Simulation summary

Formula, System, Method, Remark, Result
a-InGaZnO4 with 6.9 surface OH sites per nm², "band of the C-C stretch of CH3 bonded to C (mixed with the rock of CH3 bonded to C; the lower in wavenumber of 2 such; 2 modes per cell) at the reacting site after the step O-H* + Si(OEt)4 → O-Si(OEt)3* + EtOH, 1.2 nm² surface cell", r²SCAN+rVV10, "not checked against measurements; one small patch, and a learned potential made the glass; the product may have lower forms", IR intensity per cell with the field normal to the surface 1.5 km/mol
hydroxylated (-111) surface of monoclinic HfO2 with 2.3 terminal OH/nm² and 2.3 bridging OH/nm², "band of the symmetric C-H stretch of CH3 bonded to In (2 modes per cell) at the reacting site after the step O-H* + InMe3 → O-InMe2* + CH4, 1.3 nm² surface cell", GGA-PBEsol, "not checked against measurements; another conformer than in r2SCAN+rVV10; noisy force constants; the product may have lower forms; rough, from few k-points", "IIR per cell (in-plane, x + y) 8.7 km/mol"
Q³ α-cristobalite SiO2(101) surface (4.9 SiOH nm⁻²), "band of the bend of OH bonded to Hf (the higher in wavenumber of 2 such; one mode per cell) at the reacting site after the step Hf-O-H* + SiMe3(NMe2) → Hf-O-SiMe3* + HNMe2 (earlier: HfCl4 binds at O-H and loses Cl as HCl, then H2O replaces the grafted group's Cl with OH, releasing HCl (three times)), 1.6 nm² surface cell", rev-vdW-DF2, "not checked against measurements; another conformer than in r2SCAN+rVV10; the product may have lower forms; less sure, as it couples to atoms that were held", IR intensity per cell with the field normal to the surface 6.5 km/mol
Si(001)-2×1 with all other surface sites capped by H, "band of the antisymmetric deformation of SiH3 bonded to Ge (mixed with the antisymmetric deformation of SiH3 bonded to Si; 2 modes per cell) at the reacting site after the step Si2H6(g) → SiH3* + SiH3* (at the two atoms of one dimer (bare Si and bare Ge)), 2.4 nm² surface cell", r²SCAN+rVV10, not checked against measurements; the product may have lower forms, IR intensity per cell with the field normal to the surface 4.5 km/mol
adsorbate-free Ag(111), "band of the rock of CH3 bonded to N (the 2nd highest in wavenumber of 3 such; 2 modes per cell) at the reacting site after the step SiMe3(NMe2) → SiMe3* + NMe2*, 1.2 nm² surface cell", r²SCAN+rVV10, not checked against measurements; the product may have lower forms, IR intensity per cell with the field normal to the surface 0.1 km/mol
"Ru(0001) + 1/4 ML O (hcp hollows, 2×2)", "band of the symmetric Ru-O stretch of O bonded to Hf and two Ru (one mode per cell) at the reacting site after the step HfCl4 → HfCl3* + Cl*, 1.0 nm² surface cell", rev-vdW-DF2, not checked against measurements; the product may have lower forms, IR intensity per cell with the field normal to the surface 15 km/mol
adsorbate-free W(110), "band of the C-H stretch of CH bonded to two C and W (the 2nd highest in wavenumber of 3 such; one mode per cell) at the reacting site after the step aniline → NHPh* + H* (aniline dissociates at a bond to H), 1.1 nm² surface cell", r²SCAN+rVV10, not checked against measurements; the product may have lower forms, IR intensity per cell with the field normal to the surface 1.4 km/mol
surface-hydroxylated α-Al2O3(0001) with bridge-bonded OH at an areal density of 15.3 nm⁻², "band of the bend of CH bonded to two C (the 3rd highest in wavenumber of 9 such; 2 modes per cell) at the reacting site after the step O-H* + SiPh(OMe)3 → O-SiPh(OMe)2* + MeOH, 1.4 nm² surface cell", GGA-PBEsol, not checked against measurements; the product may have lower forms, IR intensity per cell with the field normal to the surface 11 km/mol
β-Si3N4(0001) with surface densities of 6.0 nm⁻² for NH2 and 6.0 nm⁻² for NH, "band of the scissor of NH2 bonded to Si (6 modes per cell) at the reacting site before the step N-H* + HfBr4 → N-HfBr3* + HBr, 1.5 nm² surface cell", r²SCAN+rVV10, not checked against measurements, IR intensity per cell with the field normal to the surface 190 km/mol
adsorbate-free Co(0001), "band of the C-C stretch of CH bonded to two C (the 2nd highest in wavenumber of 4 such; one mode per cell) at the reacting site after the step aniline → NHPh* + H* (aniline dissociates at a bond to H), 0.8 nm² surface cell", r²SCAN+rVV10, not checked against measurements; the product may have lower forms, IR intensity per cell with the field normal to the surface 0.0 km/mol
"Ge(100)-(2×1), with one H on each dimer atom", "band of the antisymmetric deformation of CH3 bonded to C (2 modes per cell) at the reacting site after the step Ge-H* + Hf(NEtMe)4 → Ge-NEtMe* + HfH(NEtMe)3, 1.3 nm² cell", r²SCAN+rVV10, not checked against measurements; the product may have lower forms, IR intensity per cell with the field normal to the surface 3.4 km/mol
bare Ir(111), "band of the Al-C stretch of CH3 bonded to Al (mixed with the rock of CH3 bonded to Al; one mode per cell) at the reacting site before the step Cl* + AlMe2* → AlMe2Cl (earlier: AlMe2Cl monomer dissociates at its bond to Cl), 1.0 nm² cell", r²SCAN+rVV10, not checked against measurements, IR intensity per cell with the field normal to the surface 19 km/mol
adsorbate-free Mo(110), "band of the up-and-down vibration of H bonded to three Mo (mixed with the in-plane vibration of H bonded to three Mo; the lower in wavenumber of 2 such; one mode per cell) at the reacting site before the step SiH2* → SiH* + H* (earlier: SiH4 dissociates at its bond to H, then the fragment gives H to the face), 1.1 nm² surface cell", GGA-PBEsol, not checked against measurements, IR intensity per cell with the field normal to the surface 0.0 km/mol
otherwise clean Si0.25Ge0.75(001)-2×1, "band of the bend of SiH bonded to two Ge and Si (mixed with the bend of SiH bonded to three Ge; the higher in wavenumber of 2 such; one mode per cell) at the reacting site before the step H* + H* → H2(g) (at neighbouring atoms of two dimers in one row (Si-H and Si-H)), 2.5 nm² surface cell", GGA-PBEsol, not checked against measurements, IR intensity per cell with the field normal to the surface 0.0 km/mol